clean Mo(110) surface, surface Mo atom (bonded to 10 Mo, and to O of the adsorbate; 0.1 Å above the adsorbate-free surface's top heavy atom; one of 2 alike) beside intact adsorbed iPrOH, coverage 0.89 per nm² / r²SCAN on r²SCAN+rVV10 geometries / Bader charge of Mo (ground state): 0.10 e / Bader charge of Mo (with the core hole, counting its charge): -0.32 e